Computed values

When aqueous-phase scission of the silicon–germanium bond in SiHF₂-GeH₃ (a molecular model for SiGe) by the HF₂⁻ ion (3 additional explicit water molecules, 1 M etchant, associative mechanism) is calculated with LC-ωPBE-D3(BJ)/SMD//B3LYP-D4 (remark: this method missed its lab check; in ωB97M-V/SMD it lies below a neighboring minimum, so is no barrier from that side), the Gibbs energy of the first transition state relative to the separated reactants (Si-F forms, 25 °C) is 24.0 kJ/mol and the Gibbs energy of the fourth transition state relative to the separated reactants (H transfer, 25 °C) is 12.5 kJ/mol. When the coherent twin boundary on (111) in GaSb (F-43m) (a rotation twin, with 2×10²⁰ free holes per cm³) is calculated with HSE06 on r2SCAN geometries (remark: not checked against measurements; the cell has little or no gap), the fault energy is 19.6 mJ/m². When the reaction H2O* + O* → 2 OH* on Mo/Si-terminated tetragonal MoSi2(110) is calculated with harmonic transition-state theory on optB88-vdW//rev-vdW-DF2 (remark: the same calculation in rev-vdW-DF2 missed its lab check on barriers), the log10 of the backward rate constant in s⁻¹ (300 °C, per site at unit coverages) is 11.7. We ran transition-state theory on HSE06-D3(BJ)//r2SCAN+rVV10 (no better than guessing on published processes) on the initial uptake of SnCl4 with no inhibitor on bare Si(100), with buckled dimers (p(2×2)) versus methylated amorphous SiO2 (a model of SiOCH), with 2.8 Si-CH3 and 1.4 OH per nm² (partial pressure of the precursor: 10 Pa) (remark: r2SCAN+rVV10 missed its lab check on sticking probabilities; first steps on ideal surfaces, not a film's selectivity; one patch of a glass that a learned potential made; the slab may have a lower form; this approach missed its lab check on selectivity; uptake on bare Si may be too high) and found that its log10 of the uptake rate on bare Si over that on SiOCH (250 °C) is 5.7, its log10 of the uptake rate on bare Si over that on SiOCH (400 °C) is 5.4 and its log10 of the uptake rate on bare Si over that on SiOCH (550 °C) is 5.1. When Ir(211) with adsorbed BBB is calculated with r2SCAN+rVV10//rev-vdW-DF2 (remark: the same calculation in rev-vdW-DF2 missed its lab check), the formation energy (against BH3(g) and H2(g)) is -4.96 eV. We ran ωB97M-V/SMD//B3LYP-D4 with 12 explicit outer waters plus a DLPNO-CCSD(T) correction found without them on the exchange equilibrium [HfF₄(OH)₂]^2- + HF <=> [HfF₅(OH)]^2- + H₂O in aqueous medium (remark: not checked against measurements, and ωB97M-V/SMD's mean absolute error on binding constants is 1.8 log units) and found that its log10 of the equilibrium constant at 25 °C is 7.6. When the dissociation step *CH₂C(C)CH₂ → *CH₂CC + *CH₂ on the Al-terminated (001) facet of theta-phase CuAl₂ is calculated with harmonic transition-state theory on r2SCAN+rVV10//rev-vdW-DF2 (remark: the same calculation in rev-vdW-DF2 missed its lab check on barriers; the surface itself rearranges), the log10 of the forward rate constant in s⁻¹ (200 °C) is -3.9, the log10 of the forward rate constant in s⁻¹ (300 °C) is -0.8, the log10 of the forward rate constant in s⁻¹ (400 °C) is 1.3 and the log10 of the backward rate constant in s⁻¹ (300 °C, per site at unit coverages) is -1.7. When an inhibitor layer of thiophene (bound by thiophene → C4H3S* + ½ H2) on bare Cu(111) (1.48 nm² cell) is calculated with r2SCAN+rVV10 (remark: this method missed its lab check on layers' densities and losses; the full layer is unfavourable at 200 °C and 100 Pa), the reaction energy per added molecule (from 4 to 4.7 per nm²) is 0.09 eV and the reaction energy per added molecule (from 4.7 to 5.4 per nm²) is 1.25 eV. When gaseous ZrBr3⁺ (singlet, cation of: zirconium tribromide) is calculated with ωB97X-D3(BJ), the Hirshfeld charge on the Zr atom is 0.90 e and the Hirshfeld charge on each Br atom is 0.03 e. We ran rev-vdW-DF2 on the reaction cyclo[C(CH3)(O)CHCHCHCH]* → (MeCp)* + O* on Ru(0001) (remark: this method missed its lab check) and found that its activation barrier from the adsorbed reactant is 0.15 eV. When the reaction [C2H3O2]* + Mo(CO)6 → [C2H3O2]Mo(CO)5* + CO at a full inhibitor layer of acetic acid (bound by AcOH + NH2* → C2H3O2* + NH3; 4.3 per nm²) on a-Si₃N₄ slab terminated by NH₂ (4.3 nm⁻²) and NH (4.3 nm⁻²) (slab cell with a surface area of 1.16 nm²) is calculated with optB88-vdW//r2SCAN+rVV10 (remark: not checked against measurements; its edge-sharing tetrahedra may be unusually reactive; one patch of a glass that a learned potential made; the slab has a lower form), the transition-state energy (relative to the separated reactants) is 0.55 eV, the activation barrier (from the adsorbed state) is 1.32 eV, the reaction energy (from the separated reactants to the adsorbed products) is 0.27 eV and the reaction energy (from the separated reactants to the separated products) is 0.05 eV. We ran ωB97M-V/C-PCM//B3LYP-D4 on Y–O bond cleavage by HF in the yttrium silicate cluster model Y(OH)₂(H₂O)-OSi(OH)₃ in aqueous solution (with 3 extra explicit water molecules and 1 M etchant, route where the new group first attaches to the metal) (remark: this method missed its lab check; the change with temperature is unreliable; the metal has fewer neighbors than in many solids, so may react far more easily than its film; the metal may hold too few waters; ωB97M-V's barriers on metals are below measured ones; forms with a further bridge, which can be much lower, were left out) and found that its log10 of the Eyring rate per bond in s⁻¹ (80 °C, 1 mol/L of etchant) is 5.1. We ran RPBE-D3//r2SCAN+rVV10 on AlMe2Cl adsorbed on bare amorphous Al2O3 (coverage 0.90 per nm², reacted: split into AlC2H6 (on Al and O) and Cl (on Al), 1 Al-Cl bond opened) (remark: not checked against measurements; one small patch, and a learned potential made the glass; counts from the monomer, though the vapour can be largely dimers; other products may be lower) and found that its reactive adsorption energy from the gas (negative if exothermic) is -2.75 eV. When monoclinic (P21/c) ZrO2 with Gd on 3.12% of the cation sites and Ta on 3.12% of the cation sites (stress-free, one quasi-random Zr30GdTaO64 cell) is calculated with r²SCAN (remark: not checked against measurements), the energy relative to the polar Pca21 phase is -45.9 meV per formula unit. We ran HSE on gallium at a substitutional site (GaC) in cubic diamond (C) (most stable geometry for each charge state) and found that its change in formation energy at a hydrostatic volume change of -1.5% (charge +1, Fermi level at the valence band top) is 477 meV, its change in formation energy at a hydrostatic volume change of +1.5% (charge +1, Fermi level at the valence band top) is -466 meV, its change in formation energy at -2% biaxial strain in the (001) plane in the most favourable orientation (charge +1, Fermi level at the valence band top) is 1104 meV, its change in formation energy at -1% strain under uniaxial stress along [110] in the most favourable orientation (charge +1, Fermi level at the valence band top) is 286 meV and its change in formation energy at +1% strain under uniaxial stress along [110] in the most favourable orientation (charge +1, Fermi level at the valence band top) is -268 meV. When the band of the umbrella of SiH3 bonded to Ge (mixed with the umbrella of SiH3 bonded to Si; one mode per cell) at the reacting site after the step Si2H6(g) → SiH3* + SiH3* (at the two atoms of one dimer (bare Si and bare Ge)) on otherwise H-terminated Si(001)-2×1 (A_cell = 2.4 nm²) is calculated with r2SCAN+rVV10 (remark: not checked against measurements; this method's intensities are noisy on Si and Ge, and weak ones by twofold or more; the product may have lower forms), the infrared intensity (per cell, field normal to the surface) is 25 km/mol. When gaseous SiS⁺ (doublet, cation of: silicon monosulfide) is calculated with ωB97X-D3(BJ), the Hirshfeld charge on the Si atom is 0.76 e, the Hirshfeld charge on the S atom is 0.24 e, the Hirshfeld spin population on the Si atom is 0.14 and the Hirshfeld spin population on the S atom is 0.86. When a Zn atom (bonded to 4 O; 3.01 Å from the defect) at interstitial H (charge -1; as a hydroxyl; nearest metals Zn at 2.4 Å, Zn at 2.4 Å, In at 2.5 Å, Ga at 2.6 Å and In at 2.6 Å) in amorphous InGaZnO4 (cooled at 270 K/ps) is calculated with r²SCAN (remark: such values missed their lab check; a learned potential made the glass; metals trap two of the electrons, and in HSE06 such forms are almost never as stable as charge +1), the quadrupole coupling C_Q of ⁶⁷Zn is 25.4 MHz and the field-gradient asymmetry η is 0.73. When the reaction [CHO2]* + MoCl5 → Cl* + [CHO2]MoCl4* at a full inhibitor layer of HCOOH (bound by HCOOH → CHO2* + ½ H2; 7.2 per nm²) on bare Mo(110) (1.54 nm² cell) is calculated with rev-vdW-DF2//r2SCAN+rVV10 (remark: not checked against measurements; from a constrained structure, not a true saddle; the constraint may raise the top), the transition-state energy (relative to the separated reactants) is -0.32 eV. We ran scalar-relativistic CCSD(T) on an isolated system of one neutral sulfur atom and one neutral potassium atom (lowest electronic state found, classical scattering, repulsive part of the potential, vs. center-of-mass energy) (remark: not checked against measurements) and found that its momentum-transfer cross section (at 100 eV) is 3.41 Å², its momentum-transfer cross section (at 300 eV) is 1.97 Å², its momentum-transfer cross section (at 1000 eV) is 0.850 Å² and its momentum-transfer cross section (at 3000 eV) is 0.367 Å². When a platinum dopant on a silicon site (PtSi) in NiSi (#62) (Δμi ≤ 0 and vacancy E_f ≥ 0 as the only bounds on the rich limits, no limits from other compounds) is calculated with optB86b-vdW on r2SCAN geometries (remark: not checked against measurements; may not be converged with the cell's size), the solution energy (Ni-rich, Pt from bulk Pt) is 0.21 eV and the solution energy (Si-rich, Pt from bulk Pt) is 1.19 eV. When a scandium dopant on an aluminum site (ScAl) in AlN is calculated with r²SCAN, the unpaired electrons (charge +1) is 1 and the unpaired electrons (charge 0) is 0.0. We ran transition-state theory on RPBE//r2SCAN+rVV10 on the etch step (*O)SiF3 + COF2(g) → *OCOF + SiF4(g) (COF2 breaking the last Si-O back bond; once the site has reacted with 2 HF) on α-cristobalite SiO2(101) with 4.9 single silanols per nm² (1.63 nm² cell) (remark: r2SCAN+rVV10 missed its lab check on barriers) and found that its log10 of the rate of crossing the barrier in s⁻¹ (from the gas at 1 Torr, per free site, 25 °C) is -64.8, its log10 of the rate of crossing the barrier in s⁻¹ (from the gas at 1 Torr, per free site, 250 °C) is -37.6 and its log10 of the rate of crossing the barrier in s⁻¹ (from the gas at 1 Torr, per free site, 600 °C) is -22.9. We ran r2SCAN+rVV10 on an unsupported 8-cation-layer (101) slab cleaved from ferroelectric o-HfO₂ (Pca21) (polar axis ∥ c, 1×2 cell (73 Å²), F⁻ added on the (+) face and O→F substitution on the (−) face, 1 each per cell) (remark: not checked against measurements) and found that its spacing between cation layers 7 and 8 (counted from the polarization's positive face) is 1.617 Å. When the gas-phase reaction between TiI₄ and SiF₂ yielding the insertion product Ti(SiF₂I)I₃ is calculated with transition-state theory with Eckart tunneling on PBE0-D3(BJ)//ωB97X-D3(BJ) (remark: the same calculation in ωB97M-V missed its lab check on rates; overstated, as the saddle lies below the reactants; may be far slower at low pressure), the log10 of the rate constant in cm³ molecule⁻¹ s⁻¹ (100 °C, high-pressure limit) is -12.1, the log10 of the rate constant in cm³ molecule⁻¹ s⁻¹ (200 °C, high-pressure limit) is -12.5, the log10 of the rate constant in cm³ molecule⁻¹ s⁻¹ (300 °C, high-pressure limit) is -12.7 and the log10 of the rate constant in cm³ molecule⁻¹ s⁻¹ (400 °C, high-pressure limit) is -12.8. When an isolated system of one neutral copper atom and one neutral niobium atom (zero of energy at infinitely separated atoms, lowest electronic state obtained) is calculated with scalar-relativistic LDA (remark: not checked against measurements), the interaction energy (0.7 Å apart) is 550.2 eV, the interaction energy (0.8 Å apart) is 312.2 eV, the interaction energy (0.9 Å apart) is 185.4 eV, the interaction energy (1 Å apart) is 113.1 eV, the interaction energy (1.1 Å apart) is 69.49 eV and the interaction energy (1.2 Å apart) is 42.40 eV. We ran PBEsol ΔSCF on r2SCAN+rVV10 geometries on a surface Zr atom (bonded to 6 O, and to Cl of the adsorbate; 1.4 Å below the adsorbate-free surface's top heavy atom) beside intact adsorbed SiMe3Cl on bare monoclinic ZrO2(-111) (coverage 0.75 per nm²) (remark: its lab check passed, but had no case like this; its calibration, in a metal, may not carry over; at best metastable, as a reacted form is lower; less sure for a transition metal in a compound) and found that its core-level Zr 3d5/2 binding energy (from the vacuum level of the adsorbate-free surface, calibrated to one measured line) is 186.51 eV. When the gas-phase dissociative electron attachment e⁻ + SiH2(nPr) → SiH(nPr)⁻ + H is calculated with CCSD(T)//ωB97X-D3(BJ) (remark: not checked against measurements), the thermochemical threshold energy at 0 K is 2.08 eV. When Ta(NH₂)(HF)* decomposition to Ta(NH₂)* and HF* over the N-terminated (101̄1) facet of epsilon-TaN is calculated with harmonic transition-state theory on rev-vdW-DF2 (remark: this method missed its lab check on barriers; freeing the products takes more than this barrier; a reactant or product has no intact minimum), the log10 of the forward rate constant in s⁻¹ (200 °C) is 10.5, the log10 of the forward rate constant in s⁻¹ (300 °C) is 10.9 and the log10 of the forward rate constant in s⁻¹ (400 °C) is 11.2. We ran LAK on r2SCAN geometries on an O atom (bonded to 2 In, 1 Ga and 1 Zn; 3.46 Å from the defect) at an O vacancy holding one H (charge +1; as H on metal; the missing O was bonded to 3 In and 1 Zn; nearest metals In at 1.9 Å, In at 2.2 Å, In at 2.3 Å, Ga at 3.5 Å and Zn at 3.5 Å) in non-crystalline In–Ga–Zn oxide with [In]:[Ga]:[Zn] = 2:1:1 (remark: such values missed their lab check; a learned potential made the glass; includes a lasting rearrangement of the glass) and found that its quadrupole coupling C_Q of ¹⁷O is 1.33 MHz. We ran harmonic transition-state theory on rev-vdW-DF2 on dissociation of adsorbed SiF₂I₂ into SiF₂I* and I* on Si-terminated Mo₃Si(110) (remark: this method missed its lab check on barriers; the barrier may be too low, as DFT didn't follow the whole path) and found that its log10 of the forward rate constant in s⁻¹ (200 °C) is 12.2, its log10 of the forward rate constant in s⁻¹ (300 °C) is 12.2, its log10 of the forward rate constant in s⁻¹ (400 °C) is 12.2, its log10 of the backward rate constant in s⁻¹ (300 °C, per site at unit coverages) is 6.2 and its log10 of the reaction probability per collision from the gas (300 °C) is 0.0. We ran RPBE on Th at the Ir/TiN coincidence phase boundary with (111) planes facing each other and Ti-terminated TiN (one solute atom per 1.02 nm², with TiN strained 0.8% and 0.8% to fit a 16:13 surface-cell match at 13.9° rotation) (remark: the same calculation in r2SCAN missed its lab check; an idealized interface, with no sites tried inside the TiN; the conductor would break within itself first) and found that its Rice-Wang change in the work of separation per solute atom (negative if embrittling) (solute on the TiN fracture surface) is 0.45 eV.